First-principles data

formula  symmetry  system  functional  remark  result
Cl6Cu2Sn  R3  +3% (0001) biaxial strain  HSE06+D3(BJ)  -  V/N 23.5 Å³/atom
As2B3Sb  Imm2  -  r²SCANh  -  calculated E_g^dir 2.087 eV
iron monoboride  P-6m2  +0.75% (11-20) biaxial strain  LDA  -  lowest zone-center optical phonon frequency (negative if imaginary) 582.5 cm^-1
HfSnTi2  Cmcm  -  optPBE-vdW  -  DOS near E_F (about ±0.2 eV) 0.756 states/eV per atom
AgInSr  C2/m  -  AM05  doubtful: it includes the strain energy of another functional's geometry  E_f -0.35 eV per atom
chromium diphosphide  P6_3/mmc  -  HSE06  -  calculated band-gap energy 0.68 eV
GaInN4Sc2  R3m  -  vdW-DF3-opt1  -  E_f -1.10 eV per atom
AgGaHg2  R3m  -  HSE06  -  DOS near E_F (about ±0.2 eV) 0.282 states/eV per atom; average v_F 9.542 10⁵ m/s